Calculated properties

According to rev-vdW-DF2, the band of the Si-O stretch of O bonded to Hf and Si (mixed with the symmetric Hf-O stretch of O bonded to Hf and Si; motion of the slab's own bonds; the highest in wavenumber of 3 such; one mode per cell) at the reacting site after the step O-H* + (O)2HfCl2* → (O)3HfCl* + HCl (earlier: HfCl4 binds at O-H and loses Cl as HCl, then the grafted group loses Cl as HCl to another O-H) on a-SiO₂ (4.1 OH/nm²) (1.5 nm² cell) (remark: such values missed their lab check in r2SCAN+rVV10; one small patch, and a learned potential made the glass; the product may have lower forms) has a harm. freq. of 1063 cm-1.